Q: What does r2SCAN with semicore states give for an O atom (bonded to 3 In and 1 Zn at 2.07 to 2.20 Å) in amorphous oxide with a metal composition of In:Ga:Zn = 4:1:1 (defect-free, quenched sample 4) (remark: such values missed their lab check; a learned potential made the glass)?
A: The ¹⁷O quadrupole coupling constant (C_Q) is -2.70 MHz.

Q: What does rev-vdW-DF2 give for the reaction CH2C* → CH2* + C* on N-terminated ε-TaN(10-11) (remark: not checked against measurements)?
A: The ΔE_r (each adsorbed species calculated separately) is 0.40 eV.

Task: estimate the r²SCAN result for N-site Si in wurtzite GaN [P6_3mc] (net spin 2 μB at charge +1 and 1 μB at charge 0) (remark: one charge is never the lowest (negative U); the same atoms are lower as another defect; such values missed their lab check).
Answer: relaxation energy in charge state +1, from the equilibrium geometry of charge state 0 0.43 eV, HR factor, q = +1, starting at the q = 0 geometry 11, ħΩ (charge +1, +1/0 configuration coordinate) 31 meV, relaxation energy in charge state 0, from the equilibrium geometry of charge state +1 0.49 eV, HR factor, q = 0, starting at the q = +1 geometry 12 and ħΩ (charge 0, +1/0 configuration coordinate) 34 meV

Q: What does transition-state theory on ωB97M-V//r2SCAN+rVV10 give for the reaction O-H* + ZnEt2 → O-ZnEt* + C2H6 (ZnEt2 = diethylzinc) on amorphous Al2O3 with 7.2 OH/nm² (1.11 nm² cell, gas at 10 Pa) (remark: r2SCAN+rVV10 missed its lab check on sticking probabilities; one patch of a glass that a learned potential made; the slab has a lower form)?
A: The k_B T² d ln k/dT for the reaction from the adsorbed state at 250 °C is 0.50 eV, the log10[k(250 °C)/s⁻¹] for the adsorbed precursor state reacting is 7.2, the log k_b (base 10, backward reaction, s⁻¹) at 250 °C is -4.4 and the log10 of the reaction probability at 250 °C is -0.2.

Task: estimate the binary-encounter-Bethe (BEB) theory on Hartree-Fock orbitals with an ωB97M-V threshold result for gaseous SiO (name: silicon monoxide) (remark: not checked against measurements).
Answer: total electron ionization cross section at 12 eV 0.0501 Å², total electron ionization cross section at 15 eV 0.612 Å², total electron ionization cross section at 20 eV 1.69 Å², total electron ionization cross section at 30 eV 3.11 Å², total electron ionization cross section at 50 eV 4.21 Å² and total electron ionization cross section at 70 eV 4.45 Å²

Q: What does DD-r2SCAN + one-dimensional multiphonon theory with HSE06 coupling give for P-site Ga in zinc-blende InP (net spin 2 μB at charge +2 and 3 μB at charge +1) (remark: one charge is never the lowest (negative U); the same atoms are lower as another defect; the spin is unsure; such values missed their lab check badly, and real capture can be far faster)?
A: The direct NMP hole capture cross section, 300 K, charge state +1 is 2.6e-16 cm².

Task: estimate the r²SCAN result for an O atom (bonded to 2 Ga and 1 Zn; 1.46 Å from the defect) at interstitial H (charge +1; as a hydroxyl; nearest metals Ga at 2.3 Å, Zn at 2.3 Å, Ga at 2.4 Å, Ga at 2.6 Å and Zn at 2.8 Å) in amorphous Ga-Zn-O with Ga:Zn = 1:1 (remark: such values missed their lab check; a learned potential made the glass).
Answer: ¹⁷O quadrupole coupling constant (C_Q) -3.62 MHz and quadrupole asymmetry parameter η 0.60

Task: estimate the RPBE//rev-vdW-DF2 result for the reaction Al(CH3)2(Cp)* → Al(CH3)(Cp)* + CH3* on Al/Ir-terminated IrAl(110) (remark: close to its periodic image, so may depend on the cell's size).
Answer: forward barrier E_a,fwd, referenced to the adsorbed reactant 0.38 eV and TS energy vs. gas-phase reactant -0.81 eV

Q: What does PBE0-D3(BJ)//ωB97X-D3(BJ) give for the ionizing electron–FeF(CO)4 collision in the gas phase that yields the FeF(CO)3 cation, a neutral CO fragment and 2 free electrons (remark: not checked against measurements)?
A: The thermochemical threshold at 0 K is 8.43 eV.

Task: estimate the PBE0-D3(BJ) result for gaseous AlCl2(NHtBu).
Answer: interatomic distance between the central aluminum atom and the chlorine atom of the ligand 2.088 Å, interatomic distance between the central aluminum atom and the nitrogen atom of the ligand 1.749 Å, q_IAO of the central Al 1.08 e and atoms-in-molecules (AIM) charge of the central Al atom 2.41 e

Task: estimate the r²SCAN result for O-deficient orthorhombic Pca2_1 ZrO2 with uncompensated vacancies on 3.12% of the O sites ((001) film at +2% biaxial strain, Zr32O62 cell, single domain, axis 1 the long one and 3 along the polarization as counted from fluorite) (remark: not checked against measurements).
Answer: e33 piezoelectric coefficient -2.46 C m⁻², e31 piezoelectric coefficient -3.03 C m⁻², e32 piezoelectric coefficient -2.18 C m⁻², e15 piezoelectric coefficient -0.56 C m⁻² and e24 piezoelectric coefficient 0.55 C m⁻²

Task: estimate the r2SCAN+rVV10//rev-vdW-DF2 result for CH3I/CoSi2(110) with mixed Co/Si termination (remark: the same calculation in rev-vdW-DF2 missed its lab check on binding energies).
Answer: ΔG_ads (harmonic approximation, 200 °C, 10 Pa) 0.24 eV, ΔG_ads (harmonic approximation, 300 °C, 10 Pa) 0.46 eV and ΔG_ads (harmonic approximation, 400 °C, 10 Pa) 0.68 eV

Task: estimate the r2SCAN-D4//ωB97X-D3(BJ) result for the reaction GeCl3(g) + e⁻ → GeCl2⁺(g) + Cl(g) + 2e⁻ (remark: not checked against measurements).
Answer: thermochemical threshold at 0 K 12.12 eV

Q: What does r2SCAN+rVV10 give for O/Al(111) with 3.6 O atoms nm⁻² adsorbed on the originally clean surface (0.83 nm² cell)?
A: The number of broken back bonds per cell is 0.0.

Q: What does HSE06 ΔSCF on r2SCAN geometries give for an O atom (of a hydroxyl; neighbours In at 2.17 Å (which has 6 O), In at 2.19 Å (3 O); H at 1.048 Å; 1.05 Å from the defect) at interstitial H (charge -1; as a hydroxyl; nearest metals Ga at 2.2 Å, In at 2.6 Å, In at 2.6 Å, Zn at 2.9 Å and In at 3.4 Å) in a-InGaZnO4 obtained at a quenching rate of 270 K ps⁻¹ (remark: a learned potential made the glass; it may ionize in a larger cell; metals trap two of the electrons, and in HSE06 such forms are almost never as stable as charge +1; without the cell's charged background, about 0.2 eV higher per unit of positive charge)?
A: The core-electron binding energy shift ΔCEBE of O 1s from the O mean in the defect-free film is -0.04 eV.

Task: estimate the transition-state theory with Eckart tunneling on r2SCAN-D4//ωB97X-D3(BJ) result for the gas-phase reaction WCl5 + Si(CH3)(OSiH3)3 → W(CH3)Cl4 + SiCl(OSiH3)3 (second reactant: a molecular model of a methyl; surface modeled: a low-k organosilicate) (remark: not checked against measurements; strong spin-orbit coupling is left out).
Answer: log10 of the high-pressure-limit rate constant (cm³ molecule⁻¹ s⁻¹) at 100 °C -38.5, log10 of the high-pressure-limit rate constant (cm³ molecule⁻¹ s⁻¹) at 200 °C -33.8, log10 of the high-pressure-limit rate constant (cm³ molecule⁻¹ s⁻¹) at 300 °C -30.8 and log10 of the high-pressure-limit rate constant (cm³ molecule⁻¹ s⁻¹) at 400 °C -28.6

Task: estimate the transition-state theory on HSE06-D3(BJ)//r2SCAN+rVV10 result for the reaction InCH3(g) + H* → InH(CH3)* (insertion in a surface bond) at a surface P atom on H-covered, 2×2-reconstructed GaP(001) surface (one H on each dimer, 1.18 nm² cell) (remark: not checked against measurements).
Answer: log10 of the reaction rate per free site in s⁻¹ from the gas at 1 Torr and 400 °C 3.4, log10 of the reaction rate per free site in s⁻¹ from the gas at 1 Torr and 550 °C 3.3, log10 of the reaction rate per free site in s⁻¹ from the gas at 1 Torr and 700 °C 3.3, log10 k_ads→TS (k in s⁻¹) at 400 °C 8.5, log10 k_ads→TS (k in s⁻¹) at 550 °C 9.3 and log10 k_ads→TS (k in s⁻¹) at 700 °C 9.9

Task: estimate the r²SCAN result for Ge [Fd-3m] (in uniaxial strain normal to (100), lateral lattice held).
Answer: true stress σ at a tensile strain of 18% 15.5 GPa, true stress σ at a tensile strain of 21% 16.6 GPa, true stress σ at a tensile strain of 24% 17.5 GPa, true stress σ at a tensile strain of 27% 18.1 GPa, true stress σ at a tensile strain of 30% 18.3 GPa and true stress σ at a tensile strain of 33% 18.2 GPa

Q: What does r²SCAN give for Cl on an interfacial Si site (coincidence interface, Si-terminated CoSi2(111) / Ti(0001)) (one solute atom per 0.86 nm², matched at 7:12 surface cells, rotated by 10.9°, Ti strained by -2.2% and -2.2%) (remark: this method missed its lab check; an idealized interface, with no sites tried inside the Ti; the partner has distorted; the fracture surfaces are metastable; the host has moments that may be an artifact; the interface was relaxed in a higher electronic state; the conductor would break within itself first)?
A: The Rice-Wang ΔW_sep per solute, solute retained on the cleaved Ti surface (< 0 embrittling) is -2.72 eV and the change in work of separation per unit area (solute on the Ti fracture surface) is -0.51 J/m2.

Q: What does PBEsol ΔSCF on r2SCAN geometries give for an O atom (bonded to 3 Al at 1.81 to 1.82 Å; 3.7 Å into the amorphous Al2O3 from the electrode's outer plane) in a stack of a-Al2O3 between two TaN(001) contacts (4.8 extra O/nm²) (remark: atoms' shifts narrowly missed their lab check; one small model of the interface; the stack has a lower, rebuilt form; the oxide's binding energies are probably too high)?
A: The oxygen 1s photoelectron binding energy E_b below the Fermi level, calibrated to one experimental reference line is 532.48 eV.

Q: What does RPBE on rescaled rev-vdW-DF2 geometries give for W replacing one Si atom at a depth of 0.6 Å in Ni-terminated δ-Ni2Si(100) (axes b < a < c) (remark: the same calculation in rev-vdW-DF2 missed its lab check on pure metals; reference state: metastable, as a structure with a displaced host atom lies lower)?
A: The impurity segregation energy, E(this site) − E(same site type 3.5 Å deep) is -0.09 eV.

Q: What does HSE give for O-site N in β-Ga2O3 (on the O site with 3 Ga neighbours at a mean 1.87 Å, net spin 1 μB at charge +2 and 0 μB at charge +1, in a metastable form at charge +2) (remark: one charge would lose its carrier to a band; from an extrapolated curve; such values missed their lab check)?
A: The relaxation energy in charge state +2, from the equilibrium geometry of charge state +1 is 1.17 eV and the HR factor, q = +2, starting at the q = +1 geometry is 34.

Q: What does PBEsol ΔSCF on HSE06 geometries give for an Al atom (bonded to 4 O at 1.70 to 1.80 Å; 1.8 Å from the defect's centre; 3.3 Å into the amorphous Al2O3 from the interface) at an O vacancy (charge +2; 5.1 Å into the amorphous Al2O3 from the interface) in a stack of a-Al2O3-coated a-InGaZn4O7 (remark: atoms' shifts narrowly missed their lab check; one small model of the interface; includes a wider rearrangement of the stack; the frozen core made Al's shifts 12% off in test molecules)?
A: The aluminum 2p binding energy minus its average over the interior of the amorphous Al2O3 lacking the defect is 0.63 eV, the Al 2p initial-state shift with respect to the average binding energy in the interior of the amorphous Al2O3 without the defect is 0.60 eV and the core-hole relaxation contribution to the Al 2p chemical shift vs. the defect-free a-Al2O3 interior average is 0.03 eV.

Task: estimate the r2SCAN-D4//ωB97X-D3(BJ) result for the gas-phase dissociative ionization e⁻ + MePO3H2 → PO(OH)2 + CH3⁺ + 2 e⁻ (parent molecule: methylphosphonic acid) (remark: not checked against measurements).
Answer: thermochemical threshold at 0 K 13.76 eV